{"formula": "Li7AsSe2", "sg": "I4/mmm, tetragonal", "xc": "r2SCAN+rVV10", "net magnetic moment [μB per atom]": 0.00}
{"formula": "Rb2Be2Si2O7", "sg": "Pnn2, orthorhombic", "xc": "r²SCAN", "net magnetic moment [μB per atom]": 0.00}
{"formula": "marcasite-type FeSe2", "sg": "Pnnm", "xc": "GGA-PBE", "net magnetic moment [μB per atom]": 0.00}
{"formula": "Lu7Ni2", "sg": "C2/c, monoclinic", "xc": "GGA-PBE", "net magnetic moment [μB per atom]": 0.00}
{"formula": "Fe3Co3As2S", "sg": "P-62m", "xc": "GGA-PBE", "net magnetic moment [μB per atom]": 0.66}
{"formula": "RbPbF3", "sg": "Cmcm", "xc": "r2SCAN+rVV10", "net magnetic moment [μB per atom]": 0.00}
{"formula": "1T-palladium ditelluride", "xc": "r2SCAN+rVV10", "net magnetic moment [μB per atom]": 0.00}
{"formula": "Ca4UO5", "sg": "I4/m", "xc": "r2SCAN+U", "net magnetic moment [μB per atom]": 0.00}
{"formula": "cuprous bromide", "sg": "P6_422, hexagonal", "xc": "rev-vdW-DF2", "net magnetic moment [μB per atom]": 0.00}
{"formula": "Ti3W5Cu6", "sg": "P4/mmm, tetragonal", "xc": "GGA-PBE", "net magnetic moment [μB per atom]": 0.08}
{"formula": "La2CoSnO6", "sg": "P2_1/c, monoclinic", "xc": "r2SCAN+U", "net magnetic moment [μB per atom]": 0.00}
{"formula": "Ti3O", "sg": "P-31c, trigonal", "xc": "r²SCAN", "net magnetic moment [μB per atom]": 0.00}
{"formula": "Mg7Si2Te3", "sg": "Imm2", "xc": "GGA-PBE", "net magnetic moment [μB per atom]": 0.00}
{"formula": "WMnP", "sg": "Pnma, orthorhombic", "xc": "r²SCAN", "net magnetic moment [μB per atom]": 0.00}
{"formula": "MnSb2S4", "sg": "P2_1/m, monoclinic", "xc": "r2SCAN+rVV10", "net magnetic moment [μB per atom]": 0.00}
{"formula": "ZrFeAs", "sg": "P-62m, hexagonal", "xc": "r²SCAN", "net magnetic moment [μB per atom]": 0.00}
{"formula": "PNH3Cl3", "sg": "Pmn21", "xc": "r2SCAN+D4", "net magnetic moment [μB per atom]": 0.00}
{"formula": "NaPd2P2", "sg": "I4/mmm", "xc": "r²SCAN", "net magnetic moment [μB per atom]": 0.00}
{"formula": "(NO2)BiF6", "sg": "Cmmm", "xc": "r2SCAN+rVV10", "net magnetic moment [μB per atom]": 0.00}
{"formula": "K2Cd(N3)4", "sg": "P2, monoclinic", "xc": "r²SCAN", "net magnetic moment [μB per atom]": 0.00}
{"formula": "cubic sodium antimonide", "xc": "GGA-PBE", "net magnetic moment [μB per atom]": 0.00}
{"formula": "Li4SrN2", "sg": "P4_2/mnm, tetragonal", "xc": "r²SCAN", "net magnetic moment [μB per atom]": 0.00}
{"formula": "MnPdF6", "sg": "R-3", "xc": "GGA-PBE", "net magnetic moment [μB per atom]": 0.00}
{"formula": "BaMoO3", "sg": "C2/c, monoclinic", "xc": "r2SCAN+U", "net magnetic moment [μB per atom]": 0.00}
{"formula": "K2CuCl4", "sg": "I4/mmm, tetragonal", "xc": "r²SCAN", "net magnetic moment [μB per atom]": 0.00}
{"formula": "SrMoSiO5", "sg": "C2/c", "xc": "r2SCAN+U", "net magnetic moment [μB per atom]": 0.00}
{"formula": "FeHfN2", "sg": "R-3m, rhombohedral", "xc": "r²SCAN", "net magnetic moment [μB per atom]": 0.00}
{"formula": "Cs3MgH5", "sg": "I4/mcm, tetragonal", "xc": "GGA-PBE", "net magnetic moment [μB per atom]": 0.00}
{"formula": "Li2Mn2O5", "sg": "C2, monoclinic", "xc": "r2SCAN+U", "net magnetic moment [μB per atom]": 0.67}
{"formula": "K2PbCl6", "sg": "Fm-3m", "xc": "HSEsol", "net magnetic moment [μB per atom]": 0.00}
{"formula": "NbW8Mn", "sg": "R3m, rhombohedral", "xc": "r²SCAN", "net magnetic moment [μB per atom]": 0.00}
{"formula": "LaPt2O4", "sg": "I41/a", "xc": "GGA-PBE", "net magnetic moment [μB per atom]": 0.00}